Calculated properties

Task: estimate the PBEsol+DMFT result for NbMoN2 (space group Pmma).
Answer: largest lasting moment of a d shell in the paramagnet 0.109 μB and largest instantaneous moment of a d shell 1.654 μB

Q: What does PBEsol+DMFT give for As on a lattice site (As_{Cr}) in bcc elemental chromium (1 out of 32)?
A: The largest lasting moment of a d shell in the paramagnet is 0.134 μB and the largest instantaneous moment of a d shell is 1.938 μB.

Q: What does PBEsol+DMFT give for NiCuTe (001) (space group P4/nmm) (t_film = 11.5 Å)?
A: The largest lasting moment of a d shell in the paramagnet is 0.106 μB, the largest instantaneous moment of a d shell is 0.942 μB and the mass enhancement of the quasiparticles is 1.306.

Q: What does PBEsol+DMFT give for CaRhN (110) (space group P4/mmm) (t_film = 5.0 Å)?
A: The largest lasting moment of a d shell in the paramagnet is 0.097 μB, the largest instantaneous moment of a d shell is 1.223 μB and the mass enhancement of the quasiparticles is 1.100.

Task: estimate the PBEsol+DMFT result for a (110) film of HfZr2Ag (about 9 Å thick, with Ti for the outermost Zr).
Answer: largest lasting moment of a d shell in the paramagnet 0.899 μB, largest instantaneous moment of a d shell 1.839 μB and mass enhancement of the quasiparticles 1.469

Task: estimate the PBEsol+DMFT result for Au substituting for Pt in Fe3Pt (space group Pm-3n) (1 in 8).
Answer: largest lasting moment of a d shell in the paramagnet 2.288 μB and largest instantaneous moment of a d shell 2.626 μB

Q: What does PBEsol+DMFT give for Ni2Ge3O8 (100) (space group C2/m) (t_film = 9.4 Å)?
A: The largest lasting moment of a d shell in the paramagnet is 1.895 μB and the largest instantaneous moment of a d shell is 1.929 μB.

Q: What does PBEsol+DMFT give for a neutral Sr monovacancy (V_{Sr}) in SrMoNiP2 (space group I-4m2) (supercell size: 25 atoms)?
A: The largest lasting moment of a d shell in the paramagnet is 0.204 μB and the largest instantaneous moment of a d shell is 1.755 μB.

Q: What does PBEsol+DMFT give for A-site-ordered perovskite LaCr4Cu3O12?
A: The largest lasting moment of a d shell in the paramagnet is 2.248 μB and the largest instantaneous moment of a d shell is 2.611 μB.

Q: What does PBEsol+DMFT give for the (11-20) surface of LaFeSi2 (space group R-3m) (3.9 Å film)?
A: The largest lasting moment of a d shell in the paramagnet is 1.825 μB, the largest instantaneous moment of a d shell is 2.252 μB and the mass enhancement of the quasiparticles is 3.498.

Q: What does PBEsol+DMFT give for VMn2Co (110) (space group Fm-3m) (t_film = 4.0 Å)?
A: The largest lasting moment of a d shell in the paramagnet is 3.191 μB and the largest instantaneous moment of a d shell is 3.447 μB.

Task: estimate the PBEsol+DMFT result for Zn on the Mn site (Zn_{Mn}) in MnFe2Si (space group Fm-3m) (with 12.5% zinc).
Answer: largest lasting moment of a d shell in the paramagnet 2.757 μB and largest instantaneous moment of a d shell 3.078 μB

Task: estimate the PBEsol+DMFT result for a neutral Co-on-Rh antisite (Co_{Rh}) in CaRhCoP2 (space group I-4m2) (supercell size: 25 atoms).
Answer: largest lasting moment of a d shell in the paramagnet 0.488 μB and largest instantaneous moment of a d shell 1.432 μB

Task: estimate the PBEsol+DMFT result for Fe6Ga2B (space group P31m).
Answer: largest lasting moment of a d shell in the paramagnet 1.858 μB and largest instantaneous moment of a d shell 2.351 μB

Q: What does PBEsol+DMFT give for P substituting for S (4-fold site) in MgMnBi2S4Br2 (space group C2/m) (1 in 12) (remark: not the ground state)?
A: The largest lasting moment of a d shell in the paramagnet is 4.797 μB and the largest instantaneous moment of a d shell is 4.818 μB.

Q: What does PBEsol+DMFT give for FeC6N6H8O2 (space group C2/m)?
A: The largest lasting moment of a d shell in the paramagnet is 3.799 μB and the largest instantaneous moment of a d shell is 3.833 μB.

Task: estimate the PBEsol+DMFT result for MnAu2Ag6 (space group C2/m).
Answer: largest lasting moment of a d shell in the paramagnet 3.841 μB and largest instantaneous moment of a d shell 3.917 μB

Task: estimate the PBEsol+DMFT result for the (111) surface of L12 TiIr3 (space group Pm-3m) (11.1 Å film).
Answer: largest lasting moment of a d shell in the paramagnet 0.093 μB, largest instantaneous moment of a d shell 1.567 μB and mass enhancement of the quasiparticles 1.027

Q: What does PBEsol+DMFT give for a neutral Ni monovacancy (V_{Ni}) in NiGeP3 (space group Cc) (supercell size: 30 atoms)?
A: The largest lasting moment of a d shell in the paramagnet is 0.069 μB and the largest instantaneous moment of a d shell is 1.020 μB.

Task: estimate the PBEsol+DMFT result for a two-dimensional (2D) nanosheet of HfVSe4 (space group P21/m) (2 layers thick).
Answer: largest lasting moment of a d shell in the paramagnet 0.990 μB, largest instantaneous moment of a d shell 2.002 μB and mass enhancement of the quasiparticles 1.827

Q: What does PBEsol+DMFT give for Sc3Co2Pd (110) (space group P4/mmm) (t_film = 6.7 Å)?
A: The largest lasting moment of a d shell in the paramagnet is 0.358 μB, the largest instantaneous moment of a d shell is 1.448 μB and the mass enhancement of the quasiparticles is 1.348.

Task: estimate the PBEsol+DMFT result for Ga on the Si site (Ga_{Si}) in SrPdAuSi2 (space group I-4m2) (1 out of 10).
Answer: largest lasting moment of a d shell in the paramagnet 0.016 μB and largest instantaneous moment of a d shell 0.680 μB

Task: estimate the PBEsol+DMFT result for V8Al4CN3 (space group P-3m1).
Answer: largest lasting moment of a d shell in the paramagnet 0.242 μB and largest instantaneous moment of a d shell 1.840 μB

Task: estimate the PBEsol+DMFT result for a neutral Mn-on-Al antisite (next to 8 Cu and 4 Zn) in MnCu4ZnAl2 (space group P4/mmm) (32-atom cell).
Answer: largest lasting moment of a d shell in the paramagnet 3.296 μB and largest instantaneous moment of a d shell 3.456 μB